We ran HSE06 on r2SCAN geometries on an In atom (bonded to 5 O; 3.71 Å from the defect) at interstitial H (charge -1; as H on metal; nearest metals In at 1.9 Å, In at 1.9 Å, Ga at 2.3 Å, In at 3.2 Å and Ga at 3.3 Å) in a-In-Ga-O (cation ratio In:Ga = 2:1) (remark: such values missed their lab check, which had only other elements; a learned potential made the glass; usually not the lowest form at this charge) and found that its ¹¹⁵In C_Q is -157 MHz.
We ran RPBE on diffusion of the interstitial F in bulk C11b WSi2 (remark: not checked against measurements) and found that its diffusion barrier is 0.27 eV.
When substitutional tungsten on the hafnium site next to substitutional tin on the hafnium site in monoclinic HfO2 (charge -1, spin 1/2, about C1 symmetry, nucleus: Hf with 7 O at 2.05 to 2.24 Å, 3.4 Å from the atom with the most spin) is calculated with DD-PBE0 on HSE06 geometries (remark: this charge is never the stable one; may be spin-contaminated), the integrated spin magnetization in the atom's Voronoi volume is 0.004 electrons.
We ran HSE06 on Mg on In's site next to Sn on In's site in bixbyite In2O3 (Ia-3) (charge +1, spin 1/2, on the In site with 6 O at a mean 2.18 Å and the In site with 6 O at a mean 2.19 Å, about C1 symmetry, nucleus: In with 6 O at 2.11 to 2.29 Å, 2.29 Å from the atom with the most spin) (remark: the isotropic part lacks core polarization) and found that its smallest-magnitude principal value of the ¹¹⁵In hyperfine tensor is -56.6 MHz, its ¹¹⁵In A-tensor principal component (middle in magnitude) is -58.2 MHz and its ¹¹⁵In hyperfine A-tensor eigenvalue with the largest absolute value is -64.4 MHz.
We ran RPBE//rev-vdW-DF2 on HCOOH* → CHOH* + O* on Mo(321) precovered with 7.2 Cl/nm² (surface cell area 1.11 nm²) (remark: the layer rearranges into a higher form than its reference, and a lower one may exist; the reactant is unbound in this method, so this means little) and found that its energy barrier for the surface reaction from the adsorbed initial state is 0.41 eV.
We ran RPBE//rev-vdW-DF2 on *CH3N(CH2)CH2CH2N → *CH2N(CH2)CH2CH2N + *H on the Co/Si-terminated CoSi2(110) facet and found that its energy barrier for the surface reaction from the adsorbed initial state is 1.27 eV.
When an extra Ag atom in porous organosilicate glass (SiCOH) with two methyl groups to three Si (q = -1, ensemble mean over amorphous models, lowest-energy site in each) is calculated with r2SCAN (remark: this method missed its lab check; the glass is a bond-switching model), the nearest-neighbour distance from Ag is 1.82 Å.
We ran r2SCAN+rVV10 on the reaction O-H* + O-AlCl2* → (O)2AlCl* + HCl (later ligand exchange; following O-H* + AlCl3 → O-AlCl2* + HCl; the grafted Al is bonded to one O and one OH of the surface) on hydroxylated hexagonal La2O3(0001) at a coverage of 10.0 OH per nm² (1.20 nm² surface cell) (remark: not checked against measurements; the initial surface has a lower form) and found that its net reaction energy to the desorbed, separated products is 1.58 eV.
When the transition state of the gas-phase ligand exchange PtH2(MeCp)(CH3) + AlH3 → PtH3(MeCp) + AlH2(CH3) (singlet PES, step 1/2) is calculated with ωB97X-D3(BJ), the abs(ν_imag) is 393 cm-1, the additional inter-reactant Pt–Al bond distance is 2.68 Å, the Pt-Al Mayer bond order (extra bond between the reactants) is 0.31 and the Hirshfeld group charge Q of the atoms originating from the first reactant is 0.26 e.
When a Zn atom (bonded to 4 O; 2.91 Å from the defect) at an O vacancy holding one H (charge +1; as H on metal; the missing O was bonded to 2 In and 2 Zn; nearest metals Zn at 1.9 Å, In at 2.3 Å, Zn at 2.6 Å, In at 2.7 Å and Zn at 3.1 Å) in a-In-Zn-O (cation ratio In:Zn = 1:2) is calculated with r2SCAN (remark: not checked against measurements; a learned potential made the glass; without the cell's charged background, about 0.2 eV higher per unit of positive charge; with the core hole its sign may differ), the ΔEB(Zn 1s, initial state) with respect to the pristine-film Zn average is 0.05 eV and the initial-state ΔBE(Zn 1s) vs. the same atom without the defect is 0.05 eV.
We ran CCSD(T) with measured sublimation enthalpies and rev-vdW-DF2's formation energy of the solid on the reaction 3 Rh(Me-amd)(CO)2(g) + 2 Si2H6(g) → Rh3Si4(s) + 3 CH3NCCH2(g) + 3 HCN(g) + 6 CO(g) + 21/2 H2(g) (Me-amd: N,N'-dimethylacetamidinate) and found that its enthalpy change of the reaction at 298 K is 3.70 eV.
We ran r2SCAN+rVV10 on a hexagonal wurtzite Ga0.67Sc0.33N(0001) slab between the Rh-terminated (001) surfaces of two RhAl electrodes shorted together (8 cation monolayers (ML), ordered zigzag-chain arrangement of the rarer cation, CsCl-type RhAl lattice-matched to the film by strain, ideal abrupt interfaces, one domain, counting starts at the interface at the tail of P) (remark: not checked against measurements) and found that its DOS at the Fermi level in cation layer 7 is 0.037 per eV per cation and its DOS at the Fermi level in cation layer 8 is 0.091 per eV per cation.
We ran ωB97M-V/C-PCM//B3LYP-D4 on neutral hydrolysis of the Ti–N bond of TiF3-NH2 (a model cluster for the oxidized titanium nitride surface) in water (neat H₂O, hydrolytic route, 3 added explicit H₂O) (remark: this method missed its lab check; the metal has fewer neighbors than in many solids, so may react far more easily than its film; the metal may hold too few waters; ωB97M-V's barriers on metals are below measured ones) and found that its Gibbs free energy barrier at 25 °C (largest rise from the reactants or any preceding minimum) is 48.8 kJ/mol and its log10 of the per-bond transition state theory rate in s⁻¹ at 25 °C in pure H2O is 4.2.
When a (110)-oriented surface of RhSi (P213, #198) (B20 structure, 16.6 Å slab, relaxed in the 1×1 cell, cut between atomic planes 0.44 Å apart, with Si outermost on both sides, for the Rh atom 1.23 Å below the outermost atom) is calculated with r2SCAN, the outward displacement from the ideal bulk position is -0.10 Å, the lateral displacement relative to the bulk-terminated position is 0.14 Å, the Bader charge is -0.80 e and the shortest Rh-Si interatomic distance is 2.369 Å.
When an N atom (in C4H13N2OSn; bonded to 2 C and Sn) of the adsorbed product of the step O-Sn(NMe2)3* + H2O → O-Sn(NMe2)2(OH)* + HNMe2 (earlier: Sn(NMe2)4 binds at O-H and loses NMe2 as HNMe2) on hydroxylated β-Ga2O3(010) surface with 5.8 terminal and 5.8 bridging OH groups per nm² (0.73 nm⁻² coverage) is calculated with HSE06 ΔSCF on r2SCAN+rVV10 geometries (remark: not checked against measurements; the product may have lower forms), the N 1s binding energy shift with respect to N bound to 2 C and one Sn in gas-phase TDMASn is -0.24 eV.
When nitrogen in an interstitial position next to tin at a substitutional site in diamond cubic Si (Fd-3m, #227) (total magnetization (μB): 0 for q = +1, 1 for q = 0) is calculated with DD-r2SCAN (remark: from an extrapolated curve; such barriers missed their lab check, and real ones can be far lower), the classical thermal barrier for electron capture from the 1D configuration-coordinate model, starting charge state +1 is 0.65 eV.